Calculations on the gas-phase reaction between BBr3 and SiH2 yielding the insertion product BBr2SiH2Br with ωB97X-D3(BJ) yield a r(B···Br) in the product (cleaved bond) of 3.48 angstrom, a MBO(B···Br) for the cleaved bond in the product of 0.00, a new B–Si bond length in the product of 2.01 angstrom, a Mayer bond order of the product's new boron–silicon bond of 0.96, a new Si–Br bond length in the product of 2.21 angstrom and a Mayer bond order of the product's new silicon–bromine bond of 1.14.
Calculations on gaseous BBr3(PMe3) (name: tribromo(trimethylphosphine)boron) with ωB97X-D3(BJ) yield a distance from central B to ligand Br of 1.995 angstrom, a B–P distance of 1.932 angstrom, a θ_Br-B-Br of 113 degrees and a ∠Br–B–P of 106 degrees.